Simulation summary

| Formula | Symmetry | experimental value | Functional | Result |
|---|---|---|---|---|
| IrF4 | Cmce | - | r²SCAN+rVV10 | CBM effective mass 6.50 m_0 |
| AlCu3Pt12 | P4/mmm | - | r²SCAN | volume-normalized absorption cross section of a small nanosphere in water (400–700 nm) 15 μm²/μm³; volume-normalized absorption cross section of a small nanosphere in water (700–1350 nm) 2.6 μm²/μm³ |
| CsPO2S | P21/c | - | r²SCAN shifted to the HSE06 gap | real part of the refractive index at 589 nm with the electric field 7° off the a axis 1.69; index of refraction along b at a wavelength of 589 nm 1.71; principal refractive index at 589 nm (axis nearly normal to the ab plane) 1.73 |
| ordered NiIn0.5Ga0.5 | P63/mmc | - | r²SCAN | intensity reflection coefficient at 450 nm 42 %; intensity reflection coefficient at 550 nm 49 %; intensity reflection coefficient at 633 nm 47 %; intensity reflection coefficient at 650 nm 47 % |
| Fr4O5At | I4 | - | r²SCAN+rVV10 | effective mass of holes in the a–b plane 12 m_0; mh* along c 21 m_0 |
| ZnO | I4/m | ZnO (wurtzite, P63mc): refractive index = 1.94 (at 1550 nm, along c, telecom C-band); ZnO (zincite, P63mc): refractive index = 2.013 (at 589 nm, in the basal plane, natural mineral, contains Mn) | r²SCAN shifted to the HSE06 gap | real part of the refractive index at 589 nm with the electric field perpendicular to c 1.89; c-axis refractive index at 589 nm 1.90 |
| Au3CaBa | Cmcm | - | r²SCAN | number of electrons in occupied 5p states per Ba atom 6.0; Ba 5p-band center vs. EF (occupied states) -13.96 eV; number of electrons in occupied 5d states per Au atom 9.8; Au 5d-band center vs. EF (occupied states) -4.51 eV |
| Al2Pd3Sr | Cmcm | - | r²SCAN | absorptive part ε2 of the interband dielectric function averaged from 800 to 2500 nm 41 |